Simulation summary

| compound | space group | method | interband part of Im ε(ω) at a photon energy of 3 eV | interband part of Im ε(ω) at a photon energy of 5 eV |
|---|---|---|---|---|
| tetragonal Cu5Pd4 | No. 139 | r2SCAN meta-GGA | 10 | 6.1 |